First-principles data

[r2SCAN+D3(BJ)-ATM] MoNbS4 (space group P-6m2), +2.4% biaxial strain in the (0001) plane: volume = 19.7 Å³/atom
[DFT-PBE] Co2NiSi6 (space group P-3m1): volume = 12.9 Å³/atom
[DFT-PBE] TiVGe2Si2 (space group F222), +0.8% uniaxial strain along [100]: volume = 14.5 Å³/atom
[MACE-MPA-0 (machine-learned potential)] IrWO5 (space group Amm2): volume = 13.7 Å³/atom